Simulation summary

According to PBEsol on r2SCAN geometries, solute Zn atoms in hafnium nitride [Fm-3m, no. 225] (chemical-potential range limited by precipitation of the pure elements or by vacancies forming spontaneously, without other compounds as competing phases) (remark: the same calculation in r2SCAN missed its lab check) has a Q (V_Hf mechanism, equilibrium, Hf-rich, from the most stable site) of 5.70 eV, an activation energy for N-vacancy-mediated diffusion at equilibrium under Hf-rich conditions, referenced to the most stable site of 3.55 eV, an activation energy for Hf-vacancy-mediated diffusion at equilibrium under N-rich conditions, referenced to the most stable site of 3.81 eV and a Q (V_N mechanism, equilibrium, N-rich, from the most stable site) of 9.24 eV.